Simulation summary

With optB88-vdW//rev-vdW-DF2, we obtain for the reaction Ru(EtCp)2(g) + 3/2 SiH3Cl(g) → RuSi(s) + 2 cyclo[C(CHCH3)CHCHCHCH](g) + 1/2 SiHCl3(g) + 3 H2(g) (remark: this method missed its lab check, putting depositions too far uphill) a ΔE<sub>elec</sub> of reaction of 1.10 eV, a reaction free energy at 200 °C with each gas at 1 bar of -1.30 eV, a reaction free energy at 300 °C with each gas at 1 bar of -1.73 eV and a reaction free energy at 400 °C with each gas at 1 bar of -2.15 eV.
Calculations on the bound Cl–vacancy pair, with the vacancy on the Ru site, in Ru-Al compound Ru<sub>2</sub>Al<sub>3</sub> (I4/mmm, tetragonal) (Cl coordination: 4 Ru + 5 Al, one Al atom shifted from Al site to Ru site) with DFT-r2SCAN (remark: not checked against measurements) yield a binding energy of interstitial chlorine to the vacancy excluding ZPE (positive for attraction) of 3.02 eV and an E<sub>b</sub> of interstitial Cl to the vacancy (with ZPE, E<sub>b</sub> > 0 for attraction) of 3.03 eV.
With LC-ωPBE-D3(BJ)/SMD//B3LYP-D4, we obtain for the aqueous reaction H2O + H16OSi10 (SMILES O[SiH]1[SiH]2[SiH2][SiH]3[SiH2][SiH]([SiH2]2)[SiH2][SiH]1[SiH2]3) → H16O2Si10 (SMILES O[Si]1(O)[SiH]2[SiH2][SiH]3[SiH2][SiH]([SiH2]2)[SiH2][SiH]1[SiH2]3) + H2 (undissociated molecules at 1 mol/L in pure water, no explicit solvent) (remark: checked against only a few measurements) a free-energy change ΔG from reactants to products at 25 °C of -70.9 kJ mol⁻¹.
With DFT-r2SCAN, we obtain for Al on Zn's site in InGaZnO4 (P2/m) (Ga and Zn ordered in rows, charge +1) an average Bader charge of 4 O atoms 1.8 Å from the defect center of -1.44 e, a q<sub>Bader</sub>(O) for one atom 2.2 Å from the defect center of -1.34 e, an average Bader charge of 6 Ga atoms 3.3 Å from the defect center of 1.93 e, an average Bader charge of 3 Zn atoms 3.3 Å from the defect center of 1.33 e, a q<sub>Bader</sub>(In) for one atom 3.5 Å from the defect center of 1.94 e and an average Bader charge of 2 O atoms 3.9 Å from the defect center of -1.30 e.
Calculations on a pair of neutral Ni and Cu atoms in vacuum (lowest electronic state found, interaction energy divided by the bare nuclear Coulomb repulsion) with scalar-relativistic r²SCAN (remark: not checked against measurements) yield a screening function at an interatomic distance of 1.2 Å of 0.00299, a screening function at an interatomic distance of 1.3 Å of 0.00190, a screening function at an interatomic distance of 1.4 Å of 0.00115, a screening function at an interatomic distance of 1.5 Å of 0.000638, a screening function at an interatomic distance of 1.6 Å of 0.000287 and a screening function at an interatomic distance of 1.8 Å of -0.000118.
Calculations on the (22-45) twin boundary in MoP of WC structure type with DFT-r2SCAN (remark: not checked against measurements) yield a work of separation of 2.82 J/m2.
Calculations on a complex of the H interstitial and a lattice vacancy (H<sub>i</sub>–V<sub>Si</sub>) in diamond cubic silicon (charge 0, Cs symmetry, local vibrational mode: the highest of 3, mainly a stretch of Si-H) with DFT-r2SCAN yield a harmonic frequency of 2160 1/cm, a harmonic vibrational frequency (64-site supercell, single k-point) of 2124 1/cm, an ω<sub>harm</sub> (defect H → D) of 1552 1/cm and an ω<sub>harm</sub> (²⁸Si → ³⁰Si at one Si 1.49 Å from defect H) of 2158 1/cm.
With DFT-HSE06, we obtain for oxygen vacancy (V_O) in amorphous indium gallium oxide with In:Ga = 1:2 (mean over 6 sites with 3 Ga around the O site, Fermi level at the conduction band minimum, against ½O2) (remark: a learned potential made the glass; not checked against measurements) a defect formation energy E^f[X^q] for q = +2 of 3.68 eV.